DFT results

## triclinic In<sub>3</sub>ZrF<sub>7</sub> in P1, No. 1
r²SCAN+rVV10 results
elastic stiffness constant C<sub>45</sub>: -1.5 GPa
elastic stiffness constant C<sub>46</sub>: 2.6 GPa
elastic stiffness constant C<sub>56</sub>: 4.6 GPa

## tetragonal Sc<sub>5</sub>Ru<sub>4</sub>Pd in P4/mmm, No. 123
DFT (r2SCAN) results
elastic stiffness constant C<sub>11</sub>: 258 GPa
elastic stiffness constant C<sub>12</sub>: 88.8 GPa
elastic stiffness constant C<sub>13</sub>: 89.4 GPa
elastic stiffness constant C<sub>33</sub>: 249 GPa
elastic stiffness constant C<sub>44</sub>: 44.7 GPa
elastic stiffness constant C<sub>66</sub>: 48.6 GPa

## monoclinic CaScAlSiO<sub>6</sub> in C2, No. 5
DFT (r2SCAN) results
elastic stiffness constant C<sub>11</sub>: 203 GPa
elastic stiffness constant C<sub>12</sub>: 87.1 GPa
elastic stiffness constant C<sub>13</sub>: 68.0 GPa
elastic stiffness constant C<sub>22</sub>: 187 GPa
elastic stiffness constant C<sub>23</sub>: 68.1 GPa
elastic stiffness constant C<sub>33</sub>: 276 GPa

## monoclinic TaV<sub>2</sub>N in C2/m, No. 12
DFT (r2SCAN) results
elastic stiffness constant C<sub>46</sub>: 5.8 GPa

## monoclinic ErAgW<sub>2</sub>O<sub>8</sub> in C2/m, No. 12
DFT (r2SCAN) results
elastic stiffness constant C<sub>44</sub>: 28.2 GPa
elastic stiffness constant C<sub>55</sub>: 61.0 GPa
elastic stiffness constant C<sub>66</sub>: 49.5 GPa
elastic stiffness constant C<sub>15</sub>: 11.2 GPa
elastic stiffness constant C<sub>25</sub>: 10.5 GPa
elastic stiffness constant C<sub>35</sub>: 3.2 GPa

## monoclinic NiIr<sub>5</sub> in Cm, No. 8
DFT (r2SCAN) results
elastic stiffness constant C<sub>11</sub>: 544 GPa
elastic stiffness constant C<sub>12</sub>: 213 GPa
elastic stiffness constant C<sub>13</sub>: 269 GPa
elastic stiffness constant C<sub>22</sub>: 591 GPa
elastic stiffness constant C<sub>23</sub>: 212 GPa
elastic stiffness constant C<sub>33</sub>: 498 GPa

## NiAs2O6 in P-31m
r²SCAN+U results
elastic stiffness constant C<sub>11</sub>: 406 GPa
elastic stiffness constant C<sub>12</sub>: 165 GPa
elastic stiffness constant C<sub>13</sub>: 75.5 GPa
elastic stiffness constant C<sub>33</sub>: 229 GPa
elastic stiffness constant C<sub>44</sub>: 70.3 GPa
elastic stiffness constant C<sub>15</sub>: 0.0 GPa

## orthorhombic CuAg<sub>2</sub>Ga<sub>8</sub> in Immm, No. 71
DFT (r2SCAN) results
elastic stiffness constant C<sub>11</sub>: 96.1 GPa
elastic stiffness constant C<sub>12</sub>: 48.1 GPa
elastic stiffness constant C<sub>13</sub>: 57.0 GPa
elastic stiffness constant C<sub>22</sub>: 80.3 GPa
elastic stiffness constant C<sub>23</sub>: 56.5 GPa
elastic stiffness constant C<sub>33</sub>: 106 GPa

## trigonal Li<sub>3</sub>NdSb<sub>2</sub> in P-3m1, No. 164
DFT (r2SCAN) results
elastic stiffness constant C<sub>11</sub>: 99.2 GPa
elastic stiffness constant C<sub>12</sub>: 17.5 GPa
elastic stiffness constant C<sub>13</sub>: 19.8 GPa
elastic stiffness constant C<sub>33</sub>: 92.4 GPa
elastic stiffness constant C<sub>44</sub>: 35.9 GPa
elastic stiffness constant C<sub>14</sub>: -17.1 GPa

## LaYGa3 in Cmcm
DFT (r2SCAN) results
elastic stiffness constant C<sub>11</sub>: 119 GPa
elastic stiffness constant C<sub>12</sub>: 37.4 GPa
elastic stiffness constant C<sub>13</sub>: 39.1 GPa
elastic stiffness constant C<sub>22</sub>: 161 GPa
elastic stiffness constant C<sub>23</sub>: 34.0 GPa
elastic stiffness constant C<sub>33</sub>: 157 GPa

## orthorhombic MgGaAlS<sub>4</sub> in Imma, No. 74
DFT (r2SCAN) results
elastic stiffness constant C<sub>44</sub>: 65.7 GPa
elastic stiffness constant C<sub>55</sub>: 60.9 GPa
elastic stiffness constant C<sub>66</sub>: 29.6 GPa

## rhombohedral K<sub>4</sub>Au<sub>7</sub>Ge<sub>2</sub> in R-3m, No. 166
DFT (r2SCAN) results
elastic stiffness constant C<sub>11</sub>: 58.5 GPa
elastic stiffness constant C<sub>12</sub>: 34.3 GPa
elastic stiffness constant C<sub>13</sub>: 41.3 GPa
elastic stiffness constant C<sub>33</sub>: 78.7 GPa
elastic stiffness constant C<sub>44</sub>: 16.6 GPa
elastic stiffness constant C<sub>14</sub>: -6.3 GPa

## tetragonal YNbO<sub>4</sub> in I4<sub>1</sub>/a, No. 88
DFT (r2SCAN) results
remark: elastically unstable
elastic stiffness constant C<sub>11</sub>: 262 GPa
elastic stiffness constant C<sub>12</sub>: 129 GPa
elastic stiffness constant C<sub>13</sub>: 71.3 GPa
elastic stiffness constant C<sub>33</sub>: 219 GPa
elastic stiffness constant C<sub>44</sub>: 38.4 GPa
elastic stiffness constant C<sub>66</sub>: 6.1 GPa

## monoclinic ordered Sr<sub>0.5</sub>Ca<sub>0.5</sub>O<sub>2</sub> in C2/m, No. 12
DFT (r2SCAN) results
elastic stiffness constant C<sub>44</sub>: 47.1 GPa
elastic stiffness constant C<sub>55</sub>: 30.6 GPa
elastic stiffness constant C<sub>66</sub>: 46.5 GPa
elastic stiffness constant C<sub>15</sub>: 1.0 GPa
elastic stiffness constant C<sub>25</sub>: 10.4 GPa
elastic stiffness constant C<sub>35</sub>: 0.3 GPa

## LaSnS in P4/nmm
r²SCAN+rVV10 results
elastic stiffness constant C<sub>11</sub>: 132 GPa
elastic stiffness constant C<sub>12</sub>: 64.8 GPa
elastic stiffness constant C<sub>13</sub>: 31.5 GPa
elastic stiffness constant C<sub>33</sub>: 123 GPa
elastic stiffness constant C<sub>44</sub>: 29.2 GPa
elastic stiffness constant C<sub>66</sub>: 69.0 GPa

## Sc2O2Te in I4/mmm
DFT (r2SCAN) results
elastic stiffness constant C<sub>11</sub>: 230 GPa
elastic stiffness constant C<sub>12</sub>: 58.5 GPa
elastic stiffness constant C<sub>13</sub>: 41.0 GPa
elastic stiffness constant C<sub>33</sub>: 157 GPa
elastic stiffness constant C<sub>44</sub>: 19.4 GPa
elastic stiffness constant C<sub>66</sub>: 78.9 GPa

## rhombohedral ordered Ba<sub>0.25</sub>Sr<sub>0.75</sub> in R-3m, No. 166
DFT (r2SCAN) results
elastic stiffness constant C<sub>11</sub>: 23.4 GPa
elastic stiffness constant C<sub>12</sub>: 5.9 GPa
elastic stiffness constant C<sub>13</sub>: 2.5 GPa
elastic stiffness constant C<sub>33</sub>: 27.1 GPa
elastic stiffness constant C<sub>44</sub>: 6.2 GPa
elastic stiffness constant C<sub>14</sub>: -4.5 GPa

## monoclinic Ba<sub>2</sub>Mg<sub>3</sub>Pt<sub>2</sub> in C2/m, No. 12
DFT (r2SCAN) results
elastic stiffness constant C<sub>44</sub>: 27.5 GPa
elastic stiffness constant C<sub>55</sub>: 20.6 GPa
elastic stiffness constant C<sub>66</sub>: 23.2 GPa
elastic stiffness constant C<sub>15</sub>: -0.7 GPa
elastic stiffness constant C<sub>25</sub>: -0.2 GPa
elastic stiffness constant C<sub>35</sub>: 5.6 GPa

## Y2CuB4O10 in P21/c
DFT (r2SCAN) results
elastic stiffness constant C<sub>46</sub>: 1.3 GPa

## filled skutterudite Ru4PrSb12
DFT (r2SCAN) results
elastic stiffness constant C<sub>11</sub>: 206 GPa
elastic stiffness constant C<sub>12</sub>: 52.7 GPa
elastic stiffness constant C<sub>44</sub>: 44.0 GPa

## triclinic C<sub>14</sub>H<sub>18</sub>Cl<sub>2</sub>N<sub>2</sub>O<sub>2</sub> in P-1, No. 2
r²SCAN+rVV10 results
elastic stiffness constant C<sub>24</sub>: -18.4 GPa
elastic stiffness constant C<sub>25</sub>: 3.2 GPa
elastic stiffness constant C<sub>26</sub>: -7.8 GPa
elastic stiffness constant C<sub>34</sub>: -5.4 GPa
elastic stiffness constant C<sub>35</sub>: 3.5 GPa
elastic stiffness constant C<sub>36</sub>: -3.2 GPa

## Ca6Sb3P in P21/c
r²SCAN+rVV10 results
elastic stiffness constant C<sub>46</sub>: -3.1 GPa

## rhombohedral Al<sub>8</sub>BC<sub>5</sub> in R-3m, No. 166
DFT (r2SCAN) results
elastic stiffness constant C<sub>11</sub>: 271 GPa
elastic stiffness constant C<sub>12</sub>: 148 GPa
elastic stiffness constant C<sub>13</sub>: 73.3 GPa
elastic stiffness constant C<sub>33</sub>: 307 GPa
elastic stiffness constant C<sub>44</sub>: 106 GPa
elastic stiffness constant C<sub>14</sub>: 1.6 GPa

## triclinic MnMoO<sub>3</sub>(SeO<sub>3</sub>)·H<sub>2</sub>O in P-1, No. 2
r²SCAN+U results
elastic stiffness constant C<sub>24</sub>: -5.5 GPa
elastic stiffness constant C<sub>25</sub>: -5.8 GPa
elastic stiffness constant C<sub>26</sub>: -9.8 GPa
elastic stiffness constant C<sub>34</sub>: -7.8 GPa
elastic stiffness constant C<sub>35</sub>: -12.9 GPa
elastic stiffness constant C<sub>36</sub>: -16.3 GPa

## La8Ge5Sb in I-4
DFT (r2SCAN) results
elastic stiffness constant C<sub>11</sub>: 97.2 GPa
elastic stiffness constant C<sub>12</sub>: 28.3 GPa
elastic stiffness constant C<sub>13</sub>: 29.6 GPa
elastic stiffness constant C<sub>33</sub>: 103 GPa
elastic stiffness constant C<sub>44</sub>: 25.8 GPa
elastic stiffness constant C<sub>66</sub>: 24.4 GPa

## monoclinic TlPO<sub>3</sub> in P2<sub>1</sub>/c, No. 14
DFT (r2SCAN) results
elastic stiffness constant C<sub>11</sub>: 34.3 GPa
elastic stiffness constant C<sub>12</sub>: 19.4 GPa
elastic stiffness constant C<sub>13</sub>: 27.1 GPa
elastic stiffness constant C<sub>22</sub>: 59.2 GPa
elastic stiffness constant C<sub>23</sub>: 21.4 GPa
elastic stiffness constant C<sub>33</sub>: 43.6 GPa

## monoclinic Ba<sub>6</sub>TeSe<sub>5</sub> in C2/m, No. 12
r²SCAN+rVV10 results
elastic stiffness constant C<sub>11</sub>: 67.3 GPa
elastic stiffness constant C<sub>12</sub>: 20.7 GPa
elastic stiffness constant C<sub>13</sub>: 28.8 GPa
elastic stiffness constant C<sub>22</sub>: 67.3 GPa
elastic stiffness constant C<sub>23</sub>: 28.7 GPa
elastic stiffness constant C<sub>33</sub>: 59.2 GPa

## SrCaAuN in Cmcm
DFT (r2SCAN) results
elastic stiffness constant C<sub>44</sub>: 37.0 GPa
elastic stiffness constant C<sub>55</sub>: 35.7 GPa
elastic stiffness constant C<sub>66</sub>: 32.0 GPa

## η-Nb<sub>3</sub>Cr<sub>3</sub>C
DFT (r2SCAN) results
elastic stiffness constant C<sub>11</sub>: 433 GPa
elastic stiffness constant C<sub>12</sub>: 159 GPa
elastic stiffness constant C<sub>44</sub>: 131 GPa

## trigonal Pt<sub>2</sub>ZrO<sub>6</sub> in P-31m, No. 162
DFT (r2SCAN) results
elastic stiffness constant C<sub>11</sub>: 388 GPa
elastic stiffness constant C<sub>12</sub>: 197 GPa
elastic stiffness constant C<sub>13</sub>: 183 GPa
elastic stiffness constant C<sub>33</sub>: 219 GPa
elastic stiffness constant C<sub>44</sub>: 133 GPa
elastic stiffness constant C<sub>15</sub>: 6.4 GPa

## cubic LaYRuCu in F-43m, No. 216
DFT (r2SCAN) results
elastic stiffness constant C<sub>11</sub>: 127 GPa
elastic stiffness constant C<sub>12</sub>: 64.7 GPa
elastic stiffness constant C<sub>44</sub>: 21.3 GPa

## monoclinic ordered Sc<sub>3</sub>GeSe<sub>0.5</sub>S<sub>1.5</sub> in C2/m, No. 12
DFT (r2SCAN) results
elastic stiffness constant C<sub>46</sub>: -9.7 GPa